{"compound": "ligand-dissociation step W(CH3C(CH2)(CH3)N)* ⟶ W* + CH3C(CH2)(CH3)N* at the W(110) surface", "method": "RPBE//rev-vdW-DF2", "remark": "this method puts whole depositions too far uphill", "reaction energy at infinite separation of the adsorbed species [eV]": -0.25}
{"compound": "hydroxylated monoclinic ZrO2(-111), with 4.5 bridging OH per nm²", "system": "reaction [C6H6N]* + MoCl5 → Cl* + [C6H6N]MoCl4* at a full inhibitor layer of aniline (bound by aniline + OH* → C6H6N* + H2O; 2.3 per nm²), 1.33 nm² cell", "method": "HSE06-D3(BJ)//r2SCAN+rVV10", "remark": "not checked against measurements; in the adsorbed product the ligand only bridges to the surface", "ΔE, separated reactants → adsorbed products [eV]": -2.18}
{"compound": "MoBr4(ads) → MoBr3(ads) + Br(ads) on the Mo(321) surface", "method": "optB88-vdW//rev-vdW-DF2", "remark": "this method puts whole depositions too far uphill", "reaction energy at infinite separation of the adsorbed species [eV]": -0.33}
{"compound": "the reaction CHC* → CH* + C* on Al-terminated Al3Ta(110)", "method": "optB88-vdW//rev-vdW-DF2", "remark": "not checked against measurements", "reaction energy at infinite separation of the adsorbed species [eV]": 0.65}
{"compound": "(0001) face of beta-Si3N4 carrying 6.0 NH2 and 6.0 NH groups per square nanometer", "system": "etch step (*N)2(*NH)Zr(NH2) + HF(g) → (*N)2(*NH)ZrF + NH3(g) (HF replacing NH2; Zr in place of the reacting Si atom; the site also has a dative bond to *NH), in-plane cell area of 1.50 nm²", "method": "HSE06-D3(BJ)//r2SCAN+rVV10", "remark": "not checked against measurements", "overall reaction energy (isolated reactants to isolated products) [eV]": -1.34, "relative energy of the adsorbed product state (separated reactants = 0) [eV]": -1.81, "desorption energy E_des of the volatile product [eV]": 0.46}
{"compound": "otherwise clean Si0.5Ge0.5(001)(2×1) of an unrelaxed epilayer lattice-locked to silicon, −2.0% biaxial strain", "system": "reaction BH2* → BH* + H* (decomposition of an adsorbed fragment; the group's H moves to a surface Si atom that is three or more bonds from its site, and its B atom bonds to a surface Si atom that is two bonds from its site) at the two atoms of one dimer (Si-BH2 and Si-H), surface supercell of 2.36 nm²", "method": "HSE06-D3(BJ)//r2SCAN+rVV10", "remark": "not checked against measurements; a state with two lone dangling bonds may have a lower, spin-polarized form; one random arrangement of the alloy; the surface rearranged as it relaxed", "reaction energy [eV]": -0.17}
{"compound": "methylated a-SiO2 (SiOCH model) with 2.8 Si-CH3 and 1.4 OH per nm²", "system": "reaction O-H* + Ru(tmm)(CO)3 → O-Ru(CO)3(tmm·H)* (Ru(tmm)(CO)3 = tricarbonyl(trimethylenemethane)ruthenium) at a full inhibitor layer of (dimethylamino)dimethyl(3,3,3-trifluoropropyl)silane (bound by SiMe2(C2H4CF3)(NMe2) + H* → SiC5H10F3* + C2H7N; 0.7 per nm²), supercell area of 1.45 nm²", "method": "HSE06-D3(BJ)//r2SCAN+rVV10", "remark": "not checked against measurements; includes a rearrangement of the surface; one patch of a glass that a learned potential made; the slab may have a lower form", "ΔE, separated reactants → adsorbed products [eV]": 0.57}
{"compound": "the reaction CH3OH* → CH2OH* + H* on Si-terminated TaSi2(10-12)", "method": "RPBE//rev-vdW-DF2", "remark": "not checked against measurements", "reaction energy at infinite separation of the adsorbed species [eV]": -0.01}
{"compound": "the reaction CH2CHCH* + O* → CHCHCH* + OH* on Rh(211)", "method": "rev-vdW-DF2", "remark": "not checked against measurements", "reaction energy at infinite separation of the adsorbed species [eV]": -0.39}
{"compound": "SiHCl(ads) → SiH(ads) + Cl(ads) on Si-terminated Mo5Si3(110)", "method": "RPBE//rev-vdW-DF2", "remark": "not checked against measurements", "reaction energy at infinite separation of the adsorbed species [eV]": -0.18}
{"compound": "pristine Ir(111) surface", "system": "reaction SiH2Cl* → SiH2* + Cl* (further dissociation; following SiH2Cl2 → SiH2Cl* + Cl*; the grafted Si is bonded to two Ir of the surface), surface supercell of 1.02 nm²", "method": "rev-vdW-DF2//r2SCAN+rVV10", "remark": "not checked against measurements; a ligand had already left the adsorbed group, unlike in the equation; the starting fragment isn't quite the equation's", "reaction energy [eV]": 0.06, "E_rxn to the product, at the best site located [eV]": -0.06}
{"compound": "the reaction PF3* → PF2* + F* on Al/Co-terminated CoAl(110)", "method": "optB88-vdW//rev-vdW-DF2", "remark": "not checked against measurements", "reaction energy at infinite separation of the adsorbed species [eV]": -0.43}
{"compound": "pristine Ru(0001)", "system": "reaction Hf(NMe2)4 → Hf(NMe2)3* + NMe2* (Hf(NMe2)4 = tetrakis(dimethylamido)hafnium) at a full inhibitor layer of isopropanol (bound by iPrOH → C3H7O* + ½ H2; 3.8 per nm²), less one molecule per cell,, supercell area of 1.57 nm²", "method": "r2SCAN+rVV10", "remark": "not checked against measurements; the inhibitors move aside, over an unknown barrier", "ΔE, separated reactants → adsorbed products [eV]": -0.18}
{"compound": "AlN(0001) (top-layer Al sites: 75% Al-NH2, 25% Al-NH3)", "system": "etch step *Al + *NH2 + HI(g) → *Al-I + NH3(g) (HI turning NH2 into NH3), in-plane cell area of 1.00 nm²", "method": "rev-vdW-DF2//r2SCAN+rVV10", "remark": "not checked against measurements; the polar slab has an unscreened field", "overall reaction energy at the best site identified (reactants and products both separated) [eV]": -0.34, "relative energy of the adsorbed product state (separated reactants = 0) [eV]": -0.27}
{"compound": "Si(111) capped by a monolayer of H, one on each topmost Si", "system": "etch step (*Si)GeHF2 → *SiH + GeF2(g) (GeF2 leaving), cell area 1.15 nm²", "method": "RPBE//r2SCAN+rVV10", "remark": "not checked against measurements", "reaction energy to the adsorbed products, before desorption [eV]": 0.20}
{"compound": "bimolecular surface reaction of CoCl2 and Si(CH3)3 adsorbates to CoCl and SiCl(CH3)3 adsorbates on the (0001) face of cobalt", "method": "RPBE//rev-vdW-DF2", "remark": "this method puts whole depositions too far uphill", "reaction energy at infinite separation of the adsorbed species [eV]": 0.07}
{"compound": "reaction Ni(EtCp)* + H* → Ni* + EtCpH* on Ni(111)", "system": "EtCpH: 1-ethylcyclopentadiene", "method": "rev-vdW-DF2", "remark": "this method puts whole depositions too far uphill", "reaction energy at infinite separation of the adsorbed species [eV]": 0.90}
{"compound": "a-Al2O3 with a surface OH coverage of 7.2 per nm²", "system": "reaction [C6H6N]* + MoO2Cl2 → Cl* + [C6H6N]MoO2Cl at a full inhibitor layer of aniline (bound by aniline + OH* → C6H6N* + H2O; 4.5 per nm²), supercell area of 1.11 nm²", "method": "HSE06-D3(BJ)//r2SCAN+rVV10", "remark": "not checked against measurements; one patch of a glass that a learned potential made; the slab has a lower form", "overall reaction energy, separated reactants to separated products [eV]": 0.09}
{"compound": "monolayer MoS2, with one top S in 16 missing", "system": "etch step NF3(g) → F (on 2 Mo) + NF2 (near the surface, with no covalent bond to it) (NF3 breaking its N-F bond), in-plane cell area of 1.40 nm²", "method": "r2SCAN+rVV10", "remark": "not checked against measurements; the path was followed in a higher electronic state", "E_rxn (product minus isolated reactants) [eV]": -2.11}
{"compound": "reaction Al(N(CH3)2)2(iPr-amd)* → Al(N(CH3)2)2* + iPr-amd* on Al/Ni-terminated NiAl(110)", "system": "iPr-amd: N,N'-diisopropylacetamidinate", "method": "r2SCAN+rVV10//rev-vdW-DF2", "remark": "this method puts whole depositions too far uphill", "reaction energy at infinite separation of the adsorbed species [eV]": -0.13}
{"compound": "Ge(001)-(2×1):H", "system": "reaction BH3(g) + H* → BH2* + H2(g) (exchange with a surface group; the two bonds swap partners) at a surface Ge atom, surface supercell of 2.56 nm²", "method": "rev-vdW-DF2//r2SCAN+rVV10", "remark": "not checked against measurements", "reaction energy ΔE, separated reactants → separated products [eV]": -0.24}
{"compound": "AlF* → Al* + F* step on the (110) surface of RhAl with mixed Al/Rh termination", "method": "rev-vdW-DF2", "remark": "this method puts whole depositions too far uphill", "reaction energy at infinite separation of the adsorbed species [eV]": 1.41}
{"compound": "bilayer-stepped 4H-SiC(0001), otherwise H-saturated", "system": "reaction SiH2Cl* + H* → SiH2* + HCl(g) (elimination from an adsorbed fragment; the group's Cl leaves with the other site's H, and its Si atom bonds to that site) at two neighbouring atoms of a step's edge (C-SiH2Cl and C-H), surface supercell of 2.62 nm²", "method": "ωB97M-V//r2SCAN+rVV10", "remark": "not checked against measurements; the reference surface relaxed to a lower form", "net reaction energy to the desorbed, separated products [eV]": 3.38, "reaction energy to the adsorbed products, before desorption [eV]": 3.16, "desorption energy E_des (gaseous product) [eV]": 0.23}
{"compound": "elementary step Al(C2H5)3F* → Al(C2H5)3* + F* at the Al/Ir-terminated (110) surface of IrAl", "method": "rev-vdW-DF2", "remark": "this method puts whole depositions too far uphill; a bond is so stretched that an adsorbate may be little more than its pieces", "reaction energy at infinite separation of the adsorbed species [eV]": 0.64}
{"compound": "Hf2Si2O5N2 glass", "system": "reaction Si-N + H2O → Si-OH + H-N of one molecule with one Si-N bond, at one 1.69 Å bond picked as typical, with the attacked Si bonded to 3 O and 1 N, and the leaving N to 2 Si and 1 Hf at angles of 121° and 139° to the bond", "method": "rev-vdW-DF2 on r2SCAN+rVV10 geometries", "remark": "the same calculation in r2SCAN+rVV10 missed its lab check on reaction energies; a learned potential made the glass; other bonds change too; the search is unsure in glasses with a metal; the attacked bond doesn't fully break", "ΔrE relative to the infinitely separated molecule and glass, negative if exoergic [eV]": 0.33}
{"compound": "a-HfO2 with a surface OH coverage of 6.7 per nm²", "system": "reaction O-[C4H12NSi]* + Hf(NEtMe)4 → O-Hf(NEtMe)3* + [C4H12NSi]NEtMe (Hf(NEtMe)4 = tetrakis(ethylmethylamido)hafnium) at a full inhibitor layer of bis(dimethylamino)dimethylsilane (bound by SiMe2(NMe2)2 + H* → SiC4H12N* + C2H7N; 1.7 per nm²), less one molecule per cell,, supercell area of 1.19 nm²", "method": "ωB97M-V//r2SCAN+rVV10", "remark": "not checked against measurements; one patch of a glass that a learned potential made", "ΔE, separated reactants → adsorbed products [eV]": -0.72, "overall reaction energy, separated reactants to separated products [eV]": -0.28}
{"compound": "CNH2(ads) → NH2(ads) + C(ads) on mixed-terminated (Ni/Si) NiSi(111)", "method": "optB88-vdW//rev-vdW-DF2", "remark": "not checked against measurements; the surface itself rearranges", "reaction energy at infinite separation of the adsorbed species [eV]": -0.50}
{"compound": "the reaction (Cp)* → cyclo[CCHCHCHCH]* + H* on Al/Sc-terminated Al3Sc(111)", "method": "rev-vdW-DF2", "remark": "not checked against measurements", "reaction energy at infinite separation of the adsorbed species [eV]": 0.12}
{"compound": "decomposition of CH2OH* into HCHO* and H* over Si/Ti-terminated TiSi2(131) in the C54 phase (lattice constants ordered a < b < c)", "method": "rev-vdW-DF2", "remark": "not checked against measurements", "reaction energy at infinite separation of the adsorbed species [eV]": -0.66}
{"compound": "a-Ta2O5 with a surface OH coverage of 4.7 per nm²", "system": "reaction [C4H9S]* + HfCl4 → Cl* + [C4H9S]HfCl3* at a full inhibitor layer of butanethiol (bound by BuSH + OH* → C4H9S* + H2O; 3.1 per nm²), less one molecule per cell,, supercell area of 1.27 nm²", "method": "r2SCAN+rVV10", "remark": "not checked against measurements; one patch of a glass that a learned potential made; the slab has a lower form", "ΔE, separated reactants → adsorbed products [eV]": -1.78, "overall reaction energy, separated reactants to separated products [eV]": 0.45}
{"compound": "clean GaAs (110)", "system": "reaction Zn (adatom) + Ga (top layer) → Zn (top layer) + Ga (adatom) (an adatom's exchange into the top layer), surface supercell of 1.35 nm²", "method": "HSE06-D3(BJ)//r2SCAN+rVV10", "remark": "not checked against measurements", "reaction energy [eV]": 0.15}
{"compound": "bare Cu(111)", "system": "reaction Hf(NEtMe)4 → C12H31HfN4* + H* (by C-H scission; Hf(NEtMe)4 = tetrakis(ethylmethylamido)hafnium) at a full inhibitor layer of acetylacetone (enol) (bound by Hacac → C5H7O2* + ½ H2; 2.7 per nm²), less one molecule per cell,, 1.48 nm² cell", "method": "rev-vdW-DF2//r2SCAN+rVV10", "remark": "not checked against measurements; a product has no bond to the surface, and might desorb; the inhibitors move aside, over an unknown barrier", "ΔE, separated reactants → adsorbed products [eV]": 0.01}